Simulation summary

* BaLiBi in P6₃/mmc, hexagonal: MACE-MPA-0 (machine-learned potential) (remark: without LO-TO splitting) highest zone-center phonon frequency 286 cm-1
* Ta₇Cu₆ in R3̄m, rhombohedral: EAM (force field) (remark: without LO-TO splitting) highest zone-center phonon frequency 318 cm-1
* Nb₆V in R3̄, rhombohedral: GFN1-xTB (tight binding) (remark: without LO-TO splitting) highest zone-center phonon frequency 216 cm-1
* FeMn6Pd in Pmm2: MACE-MPA-0 (machine-learned potential) (remark: without LO-TO splitting) highest zone-center phonon frequency 265 cm-1
* Co₄Ag₃In₃Sn₂ in R3m, rhombohedral: PET-OMat-S (machine-learned potential) (remark: not the ground state; without LO-TO splitting) highest zone-center phonon frequency 215 cm-1
* WNi2Si2 in I4/mmm: DFT-PBEsol (remark: without LO-TO splitting) highest zone-center phonon frequency 582 cm-1
* WOs2Ni in P4/mmm: DFT-PBEsol (remark: without LO-TO splitting) highest zone-center phonon frequency 218 cm-1
* ScFeC₂ in Amm2, orthorhombic: DFT-PBEsol (remark: without LO-TO splitting) highest zone-center phonon frequency 1260 cm-1
* Cr₂AuSe₄ in Fd3̄m, cubic: DFT-PBEsol (remark: without LO-TO splitting) highest zone-center phonon frequency 280 cm-1
* Ag₄Bi in C2/m, monoclinic: DFT-HSE06 (remark: without LO-TO splitting) highest zone-center phonon frequency 120 cm-1
* BeCu2I4 in I-42m: DFT-PBEsol (remark: without LO-TO splitting) highest zone-center phonon frequency 434 cm-1
* Pd₂NiSi₄ in C2/m, monoclinic: DFT-HSE06 (remark: without LO-TO splitting) highest zone-center phonon frequency 366 cm-1
* Pt4NiCuGa2 in P4/mmm: DFT-HSE06 (remark: without LO-TO splitting) highest zone-center phonon frequency 232 cm-1
* Fe₂Pt₃Pd₇ in C2/m, monoclinic: DFT-PBEsol (remark: without LO-TO splitting) highest zone-center phonon frequency 236 cm-1
* C₂₈H₂₀F₄N₆ in P2₁/m, monoclinic, at 3 GPa: PET-OMAD-S+D3(BJ) (machine-learned potential) (remark: without LO-TO splitting) highest zone-center phonon frequency 3290 cm-1
* Y3SiN in Cmcm: PET-OMat-S (machine-learned potential) (remark: without LO-TO splitting) highest zone-center phonon frequency 378 cm-1
* Ir₃Zn₂ in R3̄m, rhombohedral: PET-OMat-S (machine-learned potential) (remark: without LO-TO splitting) highest zone-center phonon frequency 233 cm-1
* LaNiGaSi in Cmcm, orthorhombic: DFT-PBEsol (remark: without LO-TO splitting) highest zone-center phonon frequency 329 cm-1
* PuS in Pm-3m: DFT (LDA) (remark: without LO-TO splitting) highest zone-center phonon frequency 196 cm-1
* CsPtO₆I in P312, trigonal: MACE-MPA-0 (machine-learned potential) (remark: without LO-TO splitting) highest zone-center phonon frequency 591 cm-1
* KIrS₂ in P6₃/mmc, hexagonal: PET-OMat-S (machine-learned potential) (remark: without LO-TO splitting) highest zone-center phonon frequency 336 cm-1
* Mo₂Co₂Al in Immm, orthorhombic: DFT-PBEsol (remark: without LO-TO splitting) highest zone-center phonon frequency 462 cm-1
* NaPbTiBiO₆ in F4̄3m, cubic: MACE-MPA-0 (machine-learned potential) (remark: without LO-TO splitting) highest zone-center phonon frequency 743 cm-1
* Hf2ZrPbO8 in P-42m: PET-OMat-S (machine-learned potential) (remark: without LO-TO splitting) highest zone-center phonon frequency 667 cm-1